PBEsol predicts that the band of the bend of CH bonded to two C and Hf (the 2nd highest in wavenumber of 6 such; one mode per cell) at the reacting site after the step O-H* + (O)2Hf(C5H5)(NMe2)* → (O)3Hf(C5H5)* + HNMe2 (earlier: HfCp(NMe2)3 binds at O-H and loses NMe2 as HNMe2, then the grafted group loses NMe2 as HNMe2 to another O-H) on amorphous SiO2 with 4.1 OH per nm² (1.5 nm² cell) (remark: not checked against measurements; one small patch, and a learned potential made the glass; the product may have lower forms) has an out-of-plane IR intensity per cell of 0.1 km/mol.
r²SCAN+rVV10 predicts that the band of the bend of SiH bonded to three Si (2 modes per cell) at the reacting site after the step SiH2Cl2(g) → SiH2Cl* + Cl* (at two neighbouring top atoms (bare Si and bare Si)) on (111)-oriented silicon with hydrogen surface termination outside the reaction site (cell covering 1.2 square nanometres) (remark: not checked against measurements; the product may have lower forms) has an out-of-plane IR intensity per cell of 0.0 km/mol.
rev-vdW-DF2 predicts that the band of the symmetric N-H stretch of NH2 bonded to Hf (the lower in wavenumber of 2 such; one mode per cell) at the reacting site after the step N-H* + N-Hf(NH2)3* → (N)2Hf(NH2)2* + NH3 (earlier: HfCl4 binds at N-H and loses Cl as HCl, then NH3 replaces the grafted group's Cl with NH2, releasing HCl (three times)) on β-Si₃N₄(0001) surface terminated with 6.0 NH₂ and 6.0 NH per nm² (cell covering 1.5 square nanometres) (remark: not checked against measurements; the product may have lower forms) has an out-of-plane IR intensity per cell of 0.2 km/mol.